{"compound": "Al(CH3)3F(a) → Al(CH3)2F(a) + CH3(a) on the molybdenum (111) surface", "method": "harmonic transition-state theory on r2SCAN+rVV10//rev-vdW-DF2", "remark": "the same calculation in rev-vdW-DF2 missed its lab check on barriers; no saddle, as the path falls straight to the products", "decadic logarithm of the forward rate coefficient in s⁻¹ at 200 °C": 12.0, "decadic logarithm of the forward rate coefficient in s⁻¹ at 300 °C": 12.1, "decadic logarithm of the forward rate coefficient in s⁻¹ at 400 °C": 12.2, "log10 of the reverse rate constant in s⁻¹ at 300 °C, per site at unit coverages": -4.3}
{"compound": "surface reaction CH2CH(C)C(CCH)CHC_ads → CH2CHC(CCH)CHC_ads + C_ads over Ru(10-15)", "method": "harmonic transition-state theory on rev-vdW-DF2", "remark": "this method missed its lab check on barriers", "decadic logarithm of the forward rate coefficient in s⁻¹ at 200 °C": 7.8, "decadic logarithm of the forward rate coefficient in s⁻¹ at 300 °C": 8.9, "decadic logarithm of the forward rate coefficient in s⁻¹ at 400 °C": 9.6, "log10 of the reverse rate constant in s⁻¹ at 300 °C, per site at unit coverages": -0.9}